DFT results

Experiment gives unstrained Pd3Fe (Cu3Au type, Pm-3m) a saturation moment per atom of 1 μB (approximate value). With DFT (PBEsol), we obtain for L12 Pd3Fe (space group Pm-3m) ((001) in-plane biaxial strain of +1.2%) a magnetic moment per atom of 1.07 μB per atom. With DFT-LDA, we obtain for Co3 Mn2 Pt1 (space group Cmmm) a magnetic moment per atom of 1.51 μB per atom. With PBE+U, we obtain for Ni6 O12 P1 Sb1 (space group F-43m) a magnetic moment per atom of 0.50 μB per atom. Calculations on Ag1 Co1 Cr1 Fe1 (space group F-43m) with r2SCAN meta-GGA yield a magnetic moment per atom of 2.07 μB per atom. Calculations on Gd2 O2 Se1 (space group P-3m1) (ε_[0001] = -0.75%, uniaxial) with DFT (PBEsol) yield a magnetic moment per atom of 2.80 μB per atom. With DFT (PBEsol), we obtain for cubic Sr2NiWO6 (space group Fm-3m) (-2.4% biaxial strain in the (111) plane) a magnetic moment per atom of 0.20 μB per atom. With DFT (PBE), we obtain for Ni1 Pd1 (space group R-3m) a magnetic moment per atom of 0.50 μB per atom. Experiment gives Co1 Fe1 (phase not stated) a saturation moment per atom of 2.4 μB (293 K). With RPBE, we obtain for Co1 Fe1 (space group R-3m) a magnetic moment per atom of 2.08 μB per atom. With r2SCAN meta-GGA, we obtain for CoNi2O4 spinel (space group Fd-3m) a magnetic moment per atom of 0.00 μB per atom. Calculations on WVO4 (space group Cmmm) with DFT (PBE) yield a magnetic moment per atom of 0.35 μB per atom. With LDA (VWN), we obtain for CdCl2-type CoCl2 (space group R-3m) (+1.6% uniaxial strain along [11-20]) a magnetic moment per atom of 1.00 μB per atom. With r2SCAN meta-GGA, we obtain for an isolated sheet of Cl1 Cr1 O1 (+1.6% equibiaxial in-plane strain) a magnetic moment per atom of 1.00 μB per atom. Calculations on TiTaO4 (space group Cmmm) (-3% uniaxial strain along [010]) with r2SCAN meta-GGA yield a magnetic moment per atom of 0.14 μB per atom. Calculations on Bi1 Ho1 (space group Fm-3m) with DFT-LDA (remark: not the ground state) yield a magnetic moment per atom of 1.97 μB per atom. Calculations on Ag1 Cr1 O2 (space group R-3m) (lattice fixed to that of NaCrO2) with r2SCAN meta-GGA yield a magnetic moment per atom of 0.75 μB per atom. Calculations on Bi1 O3 Ti1 (space group P4mm) with r²SCAN+rVV10 yield a magnetic moment per atom of 0.15 μB per atom. Calculations on C6 Fe3 Lu4 (space group R-3m) with DFT (PBE) yield a magnetic moment per atom of 0.51 μB per atom. With PW91, we obtain for Al1 Co1 Cu1 Ni1 (space group I-4m2) a magnetic moment per atom of 0.23 μB per atom. With HSE06 hybrid DFT, we obtain for an isolated sheet of Cu1 I6 Ni2 (remark: doubtful: the k-mesh, or the interpolation on it, may be too coarse) a magnetic moment per atom of 0.41 μB per atom. With DFT (PBE), we obtain for FeGa2 (space group P4/mmm) (on the lattice of FeSi2) a magnetic moment per atom of 0.15 μB per atom. Calculations on Ti4Cr2Ag3O13 (space group C2/m) with r2SCAN meta-GGA yield a magnetic moment per atom of 0.23 μB per atom. With r2SCAN meta-GGA, we obtain for Fe1 Pd1 Pt2 (space group I4/mmm) a magnetic moment per atom of 1.04 μB per atom. With DFT-LDA, we obtain for α-MnTe (-4.5% [0001] uniaxial strain, lateral dimensions fixed) a magnetic moment per atom of 0.00 μB per atom. Calculations on Fe6 Ge1 Pt1 (space group P4/mmm) (-2.4% [001] uniaxial strain, lateral dimensions fixed) with WC yield a magnetic moment per atom of 1.75 μB per atom. Calculations on B2 ErZn (space group Pm-3m) (ε_[110] = -2%, uniaxial) with DFT (PBEsol) yield a magnetic moment per atom of 1.20 μB per atom. With LDA (VWN), we obtain for Fe1 Ge2 Mn5 (space group Amm2) a magnetic moment per atom of 1.75 μB per atom. Calculations on Co1 Ir1 (space group R-3m) ((0001) in-plane biaxial strain of +1%) with LAK yield a magnetic moment per atom of 0.00 μB per atom. Calculations on Ba2 O6 Ru1 Ti1 (space group P4/mmm) with HSE06 hybrid DFT (remark: doubtful) yield a magnetic moment per atom of 0.01 μB per atom. Calculations on Ba1 Co1 O1 S1 (space group Cmcm) ((100) in-plane biaxial strain of +2%) with PBEsol+U yield a magnetic moment per atom of 0.75 μB per atom. With r²SCAN+rVV10, we obtain for Co1 Ta1 (space group P-6m2) a magnetic moment per atom of 0.68 μB per atom. Calculations on NiIn2O4 (space group I4/mmm) with DFT (PBEsol) yield a magnetic moment per atom of 0.07 μB per atom. Calculations on Ag1 Fe1 O4 Sb1 (space group P4_322) with PBE+U yield a magnetic moment per atom of 0.00 μB per atom.